Calculated properties

amorphous In-Ga-Zn oxide (In:Ga:Zn = 4:1:1), In atom (bonded to 5 O at 2.05 to 2.30 Å), defect-free, quenched sample 1 by r2SCAN (remark: such values missed their lab check, which had only other elements; a learned potential made the glass) => ¹¹⁵In C_Q 113 MHz, η (EFG) 0.29
amorphous InGaZnO4 (cooled at 3 K/ps), In atom (neighbours O at 2.04, 2.11, 2.16 and 2.24 Å; H at 1.78 Å; nearest metal In at 3.09 Å; 1.78 Å from the defect) at interstitial H (charge -1; as H on metal; nearest metals In at 1.8 Å, Ga at 1.9 Å, Ga at 2.5 Å, Ga at 2.8 Å and In at 3.8 Å) by LAK on r2SCAN geometries (remark: such values missed their lab check, which had only other elements; a learned potential made the glass; usually not the lowest form at this charge; includes a lasting rearrangement of the glass) => ¹¹⁵In C_Q 202 MHz, η (EFG) 0.55